Calculated properties

Crystal & Symmetry & Case & Functional & Result \\
\hline
Co2AlSi2 & P-3m1 & 300 K & DFT (r2SCAN) & ω at 50% κ_ph accumulation 110 cm⁻¹; ω at 90% κ_ph accumulation 227 cm⁻¹ \\
PrCoSi & P4/nmm & - & r2SCAN+rVV10 & shortest Co–Si distance 2.33 Å; shortest Pr–Co distance 2.99 Å \\